Computed values

hydroxylated (0001) surface of α-Al$_{2}$O$_{3}$ with a bridging OH density of 15.3 nm⁻², C atom (in C13H17HfO; bonded to 3 H and O) of the adsorbed product of the step O-H* + Hf(MeCp)2Me(OMe) → O-Hf(MeCp)2(OMe)* + CH4, at a coverage of 0.73/nm²
functional: PBEsol ΔSCF on r2SCAN+rVV10 geometries
remark: not checked against measurements; the product may have lower forms
core-level C 1s binding-energy shift (relative to C bonded to 3 H and O in gaseous Hf(MeCp)2Me(OMe)): -1.25 eV

β-Si$_{3}$N$_{4}$ (0001) with surface densities of 6.0 nm⁻² for NH$_{2}$ and 6.0 nm⁻² for NH, C atom (bonded to H, 2 C and Mg; one of 7 alike) of intact adsorbed MgCp2, at a coverage of 0.67/nm²
functional: PBEsol ΔSCF on r2SCAN+rVV10 geometries
remark: not checked against measurements; partly dissociated, with a bond stretched by over 18%
chemical shift of the C 1s binding energy against C with H, 2 C and Mg neighbours in magnesocene vapour: -1.99 eV

(101) surface of α-cristobalite SiO$_{2}$ with a single-silanol density of 4.9 nm⁻², C atom (in C5H5Mg; bonded to H, 2 C and Mg; one of 5 alike) of the adsorbed product of the step O-H* + MgCp2 → O-Mg(C5H5)* + CpH, at a coverage of 0.61/nm²
functional: HSE06 ΔSCF on r2SCAN+rVV10 geometries
remark: not checked against measurements; the product may have lower forms
chemical shift of the C 1s binding energy against C with H, 2 C and Mg neighbours in magnesocene vapour: -0.37 eV

Ru(0001)-(2×2) with 0.25 ML of O in hcp sites, C atom (in C4F5; bonded to 2 F and C, and to Ru of the surface) of reacted hexafluorobutadiene (split into F (on Ru) and C4F5 (on O and Ru)), at a coverage of 0.99/nm²
functional: PBEsol ΔSCF on r2SCAN+rVV10 geometries
remark: not checked against measurements; other products may be lower
C 1s binding energy shift with respect to C bound to 2 F and another C in gaseous C$_{4}$F$_{6}$ (adsorbate-free surface's work function added): -3.45 eV

clean (0001) surface of cobalt, C atom (in C5H5; bonded to H and 2 C, and to Co of the surface; one of 5 alike) of reacted MgCp2 (split into C5H5Mg (on Co) and C5H5 (on Co)), at a coverage of 1.19/nm²
functional: RPBE ΔSCF on r2SCAN+rVV10 geometries
remark: not checked against measurements; other products may be lower
core-level C 1s binding-energy shift (relative to C bonded to H, 2 C and Mg in gaseous MgCp2, after adding the adsorbate-free surface's work function): -1.10 eV

fluorine-passivated Si(100)-2×1 surface with a single F on every dimer atom, C atom (bonded to H, N and C; one of 2 alike) of intact adsorbed pyridine, at a coverage of 0.85/nm²
functional: HSE06 ΔSCF on r2SCAN+rVV10 geometries
remark: not checked against measurements; at best metastable, as a reacted form is lower; less sure, as electrons probably drifted into a level that the hole pulls down
core-level C 1s binding-energy shift (relative to C bonded to H, N and C in gaseous pyridine): 0.95 eV

bare Mo(110), C atom (in CH3; bonded to 3 H, and to 3 Mo of the surface) of reacted SiMe3(NMe2) (split into C4H12NSi (on Mo) and CH3 (on Mo)), coverage 0.89 per nm²
functional: r2SCAN ΔSCF on r2SCAN+rVV10 geometries
remark: not checked against measurements; other products may be lower
C 1s core-electron binding energy shift (ΔCEBE) from C with 3 H and one Si as bonded neighbours in an isolated DMATMS molecule, adsorbate-free work function added: -0.82 eV
initial-state component of the C 1s chemical shift with respect to C with one Si and 3 H neighbours in N,N-dimethyltrimethylsilylamine vapour, after addition of the pre-adsorption surface work function: 2.41 eV
ΔBE_final(C 1s) (screening term, vs C bonded to 3 H and Si in gas-phase Me3SiNMe2, adsorbate-free surface WF added): -3.23 eV

hydroxylated monoclinic HfO$_{2}$($\bar{1}$11) surface (2.3 terminal OH/nm², 2.3 bridging OH/nm²), C atom (bonded to 3 H and Si; one of 3 alike) of intact adsorbed SiMe3(OEt), at a coverage of 0.76/nm²
functional: r2SCAN ΔSCF on r2SCAN+rVV10 geometries
remark: not checked against measurements
core-level C 1s binding-energy shift (relative to C bonded to 3 H and Si in gaseous SiMe3(OEt)): -0.55 eV
initial-state part of the C 1s shift (relative to C bonded to 3 H and Si in gaseous SiMe3(OEt)): 0.70 eV
final-state (screening) part of the C 1s shift (relative to C bonded to 3 H and Si in gaseous SiMe3(OEt)): -1.25 eV